PBEsol on r²SCAN geometries gives Sb_Zr in a-Zr41Si11N48 (mean over sites) (remark: not checked against measurements; a learned potential made the glass; some hops differ from the host atom's; only 2 sites gave a value; sites were chosen for an easy hop of the host's atom) a binding energy to a neighboring Zr vacancy (positive = attractive) of -0.33 eV and an excess activation energy of vacancy-mediated hopping over Zr's own (hop barrier difference less vacancy binding) of -1.62 eV. RPBE on r²SCAN geometries gives Sb on Zr's site in amorphous Ni50Zr50 (mean over sites) (remark: not checked against measurements; a learned potential made the glass; only 2 sites gave a value; sites were chosen for an easy hop of the host's atom) a binding energy to a neighboring Zr vacancy (positive = attractive) of 0.08 eV and an Em (hop into adjacent Zr vacancy) of 0.32 eV. r²SCAN predicts that Li_Zr in a-Cu50Zr50 (mean over sites) (remark: not checked against measurements; a learned potential made the glass; only 1 site gave a value; sites were chosen for an easy hop of the host's atom) has a binding energy to a neighboring Zr vacancy (positive = attractive) of 0.02 eV and an Em (hop into adjacent Zr vacancy) of 0.32 eV. PBEsol on r²SCAN geometries predicts that Si_Zr in a-Zr41Si11N48 (mean over sites) (remark: not checked against measurements; a learned potential made the glass; some hops differ from the host atom's; sites were chosen for an easy hop of the host's atom) has a binding energy to a neighboring Zr vacancy (positive = attractive) of 0.17 eV and an excess activation energy of vacancy-mediated hopping over Zr's own (hop barrier difference less vacancy binding) of -0.91 eV.